First-principles data

When InPS (space group P21/m) is calculated with r²SCAN, the V/N is 20.7 Å³ per atom.